Computed values

With HSE06, we obtain for FeRu2Nb (space group No. 123) a calculated E_g of 0.0 eV. With r²SCAN+rVV10, we obtain for Al6AgCa (space group No. 123) a mean density of states in a window of roughly ±0.4 eV centred on E_F of 0.223 states/eV per atom. Calculations on CuPdCa3 (space group No. 11) with PBEsol yield a mean density of states in a window of roughly ±0.2 eV centred on E_F of 0.465 states/eV per atom. Calculations on As substituting for S in RbEuS2 (space group R-3m) (1 in 14) with r2SCAN yield a mean density of states in a window of roughly ±0.4 eV centred on E_F of 0.562 states/eV per atom, a spin polarization P close to the Fermi level of 93.92 %, a M_tot per cell of 41 μ_B and a highest spin moment of any atom of 6.398 μ_B. With HSE06, we obtain for a neutral native O interstitial (O_i) in ZrBi2CaO6 (space group No. 146) (supercell of 30 atoms) a maximum displacement of a host atom from its unrelaxed position of 0.481 angstrom. With HISS, we obtain for the (100) facet of RhLaMgSi2 (space group No. 119) (thickness t = 6.2 Å) a vacuum work function of 3.7 eV. Calculations on TlLa5SeS3 (space group No. 8) with PET-MAD-S 1.6 (machine-learned potential) yield a cell volume per atom of 28 A^3/atom. Calculations on Al4In3P6As (space group No. 8) with LC-ωPBE+SOC yield a calculated maximum bandgap in the neighbourhood of the Fermi energy of 6.334 eV and a calculated HOMO-LUMO gap of 6.334 eV.